Simulation summary

At the rev-vdW-DF2 level, the surface reaction Al(N(CH3)2)2(ads) + RuCl4(ads) → Al(N(CH3)2)2Cl(ads) + RuCl3(ads) on Al-terminated RuAl(100) (remark: this method puts whole depositions too far uphill; a bond is so stretched that an adsorbate may be little more than its pieces) shows a surface reaction energy ΔE, each adsorbate in its own cell of -0.77 eV.
At the rev-vdW-DF2 level, the step in which surface-bound Al(N(CH3)2)2 and IrF6 react to leave Al(N(CH3)2)2F and IrF5 bound to the (110) face of IrAl terminated by aluminum and iridium (remark: this method puts whole depositions too far uphill; the surface itself rearranges) shows a surface reaction energy ΔE, each adsorbate in its own cell of -2.92 eV.
According to optB88-vdW//rev-vdW-DF2, δ-Ni2Si(100) (axes b < a < c), Ni-terminated: cyclo[CCHCHCHCH]* → cyclo[CCCHCHCH]* + H* (remark: not checked against measurements) has a surface reaction energy ΔE, each adsorbate in its own cell of 0.21 eV.
At the rev-vdW-DF2//r2SCAN+rVV10 level, the reaction Ge-H* + BuSH → Ge-SBu* + H2 (BuSH = butanethiol) on Si0.5Ge0.5(100), with OH on each dimer's Si and H on its Ge, on alternate sides of the row (A = 1.22 nm² per cell) (remark: not checked against measurements; one random arrangement of the alloy) shows an E(adsorbed products) − E(separated reactants) of -0.91 eV, a ΔE_rxn (separated reactants → separated products) of -0.85 eV and a by-product desorption energy of 0.06 eV.
According to rev-vdW-DF2, surface decomposition of SiBr2* to SiBr* + Br* on the Si termination of Mo3Si(110) (remark: not checked against measurements) has a surface reaction energy ΔE, each adsorbate in its own cell of -0.09 eV.
According to r2SCAN+rVV10//rev-vdW-DF2, the reaction CCCHO* → CCCO* + H* on Cu(111) (remark: not checked against measurements) has a surface reaction energy ΔE, each adsorbate in its own cell of 0.38 eV.
According to RPBE//rev-vdW-DF2, the elementary step CH3NHCCH2* → CH2CNHCH2* + H* at the Co/Si-terminated (100) surface of CoSi (remark: not checked against measurements) has a surface reaction energy ΔE, each adsorbate in its own cell of 0.49 eV.
At the rev-vdW-DF2 level, the reaction Rh(PF3)4* → Rh(PF3)3* + PF3* on Rh(111) (remark: this method puts whole depositions too far uphill; a bond is so stretched that an adsorbate may be little more than its pieces) shows a surface reaction energy ΔE, each adsorbate in its own cell of -1.59 eV.
At the optB88-vdW//rev-vdW-DF2 level, Pt(CH2CHCH2)(a) → Pt(CH2CHCH)(a) + H(a) on the Pt(111) facet (remark: this method puts whole depositions too far uphill) shows a surface reaction energy ΔE, each adsorbate in its own cell of 0.35 eV.
At the optB88-vdW//rev-vdW-DF2 level, the step in which adsorbed Al(C2H5)3Cl and adsorbed Rh(PF3)2 react to give adsorbed Al(C2H5)2Cl and adsorbed Rh(C2H5)(PF3)2 on Al/Rh-terminated RhAl(110) (remark: this method puts whole depositions too far uphill) shows a surface reaction energy ΔE, each adsorbate in its own cell of -0.27 eV.
At the r2SCAN+rVV10//rev-vdW-DF2 level, CH3(a) → CH2(a) + H(a) on the Ir(111) facet (remark: not checked against measurements) shows a surface reaction energy ΔE, each adsorbate in its own cell of -0.17 eV.
At the HSE06-D3(BJ)//r2SCAN+rVV10 level, the reaction O-H* + HfCp(OMe)3 → O-Hf(OMe)3* + CpH (HfCp(OMe)3 = (cyclopentadienyl)trimethoxohafnium) on β-Si3N4(0001) with 6.0 OH/nm² and 6.0 NH/nm² (A = 1.50 nm² per cell) (remark: not checked against measurements; the slab has a lower form) shows an E(adsorbed products) − E(separated reactants) of -0.82 eV, a ΔE_rxn (separated reactants → separated products) of -0.52 eV, a ΔEr for non-interacting reactants going to non-interacting products, with the surface annealed of -0.70 eV and a by-product desorption energy of 0.30 eV.
According to r2SCAN+rVV10, the reaction Ru(EtCp)* + H2 → RuH* + EtCpH on amorphous SiO2 with 4.1 OH per nm², carrying the product of O-H* + Ru(EtCp)(dmpd) → O-Ru(EtCp)* + Hdmpd (1.45 nm² cell) (remark: not checked against measurements; one patch of a glass that a learned potential made; the precursor's own reaction is doubtful; the reference surface isn't in its lowest form; the reference surface relaxed to a lower form; the slab has a lower form) has an E(adsorbed products) − E(separated reactants) of -0.10 eV.
According to rev-vdW-DF2//r2SCAN+rVV10, the reaction [C4H10N]* + MoCl5 → Cl* + [C4H10N]MoCl4 at a full inhibitor layer of butylamine (bound by BuNH2 → C4H10N* + ½ H2; 5.9 per nm²) on Mo(110) (clean surface) (A = 1.54 nm² per cell) (remark: not checked against measurements) has an E(adsorbed products) − E(separated reactants) of -0.87 eV and a ΔE_rxn (separated reactants → separated products) of 0.00 eV.
According to RPBE//rev-vdW-DF2, the reaction CHCCHC* → CCHCC* + H* on Co(0001) (remark: not checked against measurements) has a surface reaction energy ΔE, each adsorbate in its own cell of 0.41 eV.
According to ωB97M-V//r2SCAN+rVV10, the reaction SiMe(NMe2)3 → SiMe(NMe2)2* + NMe2* (SiMe(NMe2)3 = tris(dimethylamino)(methyl)silane) on amorphous Al2O3 with 7.2 OH per nm² (1.11 nm² cell) (remark: not checked against measurements; one patch of a glass that a learned potential made; other bonds change too; the slab has a lower form) has an E(adsorbed products) − E(separated reactants) of -1.31 eV.
According to rev-vdW-DF2//r2SCAN+rVV10, the reaction C4H10N* + H2O → BuNH2 + OH* at a full inhibitor layer of butylamine (bound by BuNH2 → C4H10N* + ½ H2; 2.5 per nm²) on Ru(0001) (clean surface) (A = 1.57 nm² per cell) (remark: r2SCAN+rVV10 missed its lab check on layers' densities and losses) has an E(adsorbed products) − E(separated reactants) of -0.87 eV, a ΔE_rxn (separated reactants → separated products) of 0.30 eV and a by-product desorption energy of 1.17 eV.
According to r2SCAN+rVV10//rev-vdW-DF2, the reaction SiCH3* + H* → CH4* + Si* on Si-terminated hexagonal MoSi2(10-11) (remark: not checked against measurements) has a surface reaction energy ΔE, each adsorbate in its own cell of 0.54 eV.
At the r2SCAN+rVV10 level, the etch step (*Ge)2(*SiH)SiH + H2O2(g) → (*Ge)2SiH(OH) + *SiH(OH) (H2O2 breaking the Si-Si dimer bond; Ge in place of two of the site's Si neighbours) on Si(100)-(2×1):H with one H on each dimer atom (surface area of 1.18 nm² per cell) (remark: not checked against measurements; other bonds change too) shows a reaction energy relative to the separated reactants of -5.09 eV.
At the r2SCAN+rVV10//rev-vdW-DF2 level, the reaction SiCl2CH3* → CH3* + SiCl2* on Si-terminated NiSi2(111) (remark: not checked against measurements) shows a surface reaction energy ΔE, each adsorbate in its own cell of 0.23 eV.
At the rev-vdW-DF2 level, SiCl2(CH3)2(a) → SiCl(CH3)2(a) + Cl(a) on the Ni(111) facet (remark: not checked against measurements) shows a surface reaction energy ΔE, each adsorbate in its own cell of -1.14 eV.
At the r2SCAN+rVV10 level, the reaction Si-O + H2 → Si-H + H-O of one molecule with one Si-O bond in borophosphosilicate glass (BPSG) with 3 B and 2 P atoms per 14 Si atoms (Si28B6P4O75 cell) (one typical bond, r = 1.61 Å, θ(Si–O–Si) = 137°, nearest neighbors of attacked Si: 4 O, of leaving O: 2 Si) (remark: this method missed its lab check on reaction energies; the glass is a bond-switching model) shows an overall reaction energy from the free gas molecule and guest-free glass to the product (negative if downhill) of 1.39 eV.
At the optB88-vdW//r2SCAN+rVV10 level, the reaction [C4H9S]* + Ti(NMe2)4 → NMe2* + [C4H9S]Ti(NMe2)3 (Ti(NMe2)4 = tetrakis(dimethylamido)titanium) at a full inhibitor layer of butanethiol (bound by BuSH + OH* → C4H9S* + H2O; 2.7 per nm²) on amorphous TiO2 with 4.1 OH per nm² (1.46 nm² cell) (remark: not checked against measurements; in the adsorbed product the ligand only bridges to the surface; one patch of a glass that a learned potential made) shows an E(adsorbed products) − E(separated reactants) of -1.66 eV.
According to rev-vdW-DF2//r2SCAN+rVV10, the reaction MoF6 → MoF5* + F* at a full inhibitor layer of acetylacetone (enol) (bound by Hacac → C5H7O2* + ½ H2; 2.7 per nm²) on bare W(110) (1.48 nm² cell) (remark: not checked against measurements; the inhibitors move aside, over an unknown barrier) has an E(adsorbed products) − E(separated reactants) of -1.77 eV.